Computed values

According to r²SCAN+D3(BJ)-ATM, an yttrium substitutional on lanthanum in double perovskite MgLa2GeO6 (site fraction 1/8) has an energy of substitution of 0.34 eV.
At the rVV10 level, a two-dimensional crystal of Sb3AsSe6 (P2_1/m, No. 11) (2L) shows a conduction-band effective mass of 0.22 m_e.